First-principles data

compound	space group	case	functional	remark	formation energy [eV]
Ge4 S4 Se1 Sn1	Cm	neutral sulfur monovacancy (V_S) (site 4 of 4), 30-atom supercell, referenced to the pure elements	LDA	doubtful: it includes the strain energy of another functional's geometry	2.25
Ta2PtAl3	R-3m	neutral Pt vacancy, 24-atom cell, from the pure elements	SevenNet-l3i5 (machine-learned potential)	-	2.14
Sn4Ge5Si7	P3m1	neutral Ge vacancy (site 5 of 5), 48-atom cell, from the pure elements	PBEsol	doubtful: it includes the strain energy of another functional's geometry	0.34
Br6 Cd1 K4	R3̄c	neutral potassium self-interstitial (Kᵢ), 44-atom supercell, referenced to the pure elements	r2SCAN	-	0.15
Cu4 P2 Sc1	P4₂/mnm	neutral copper monovacancy (V_Cu), 28-atom supercell, referenced to the pure elements	PBEsol	-	0.39
MgCd5S2Se4	R3	neutral S vacancy (next to 4 Cd), 24-atom cell, from the pure elements	HSE06	doubtful: it includes the strain energy of another functional's geometry	3.17
Sb1 Se2 Tl1	P1	neutral selenium monovacancy (V_Se) (site 3 of 4), 32-atom supercell, referenced to the pure elements	PBEsol	-	1.46
Pt2 S2 Te4 Zr1	P3m1	neutral zirconium-on-platinum antisite defect (Zr_Pt) (next to 6 Te), 36-atom supercell, referenced to the pure elements	rev-vdW-DF2	-	-0.74
Cd7 S2 Se6 Sn1	P1	neutral cadmium monovacancy (V_Cd) (site 5 of 7), 32-atom supercell, referenced to the pure elements	LDA	doubtful: it includes the strain energy of another functional's geometry	1.63
As1 I6 K1 Na2	R3	neutral potassium-on-sodium antisite defect (K_Na) (site 2 of 2), 40-atom supercell, referenced to the pure elements	PET-OMat-S (machine-learned potential)	-	-0.39
O6 Pt1 Sr1 W1	P312	neutral fluorine at an interstitial site (Fᵢ), 27-atom supercell, referenced to the pure elements	optB86b-vdW	doubtful: it includes the strain energy of another functional's geometry	-0.96
Mo1 Se4 W1	R3m	neutral selenium monovacancy (V_Se) (site 3 of 4), 24-atom supercell, referenced to the pure elements	optB86b-vdW	doubtful: it includes the strain energy of another functional's geometry	3.06